{"formula": "amorphous SiO₂ slab bearing 4.1 OH per square nanometer of surface", "case": "gain peak (mostly the antisymmetric deformation of CH3 bonded to O) in the infrared difference spectrum (after less before, reacting groups only, field normal to the surface, 20 cm-1 line width) of the step O-H* + Si(nPr)(OMe)3 → O-Si(OMe)3* + C3H8, 1.5 nm² per periodic cell", "xc": "r2SCAN+rVV10", "remark": "not checked against measurements; one small patch, and a learned potential made the glass; the product may have lower forms", "increase in IIR per cell, reported as one line of the same peak amplitude [km/mol]": 13}